germanium selenide (F-43m, No. 216), at 2 GPa | N12 (remark: doubtful: it includes the strain energy of another functional's geometry) | relative enthalpy (rocksalt structure taken as zero): 332.6 meV atom⁻¹